Calculated properties

orthorhombic chromium fluoride (Cr3F8) [Immm, No. 71] / DFT-r2SCAN / net magnetic moment: 0.00 μB per atom
Cs3CuO3 [C2/m] / DFT-r2SCAN / net magnetic moment: 0.00 μB per atom
cubic AlIn6IrO8Si [F-43m, No. 216] / DFT-PBE / net magnetic moment: 0.00 μB per atom
RbAg2FeV2O8 [P-3] / r²SCAN+U / net magnetic moment: 0.00 μB per atom
cubic KO6OsSrTi [F-43m, No. 216] / r²SCAN+rVV10 / net magnetic moment: 0.00 μB per atom
hexagonal intermetallic ThMg2 [P6/mmm, No. 191] / DFT-r2SCAN / net magnetic moment: 0.00 μB per atom
trigonal barium magnesium manganese hydride (BaMg2MnH8) [P-3m1, No. 164] / DFT-r2SCAN / net magnetic moment: 0.00 μB per atom
orthorhombic zinc beryllium oxide (ZnBe3O4) [Pmn21, No. 31] / DFT-r2SCAN / net magnetic moment: 0.00 μB per atom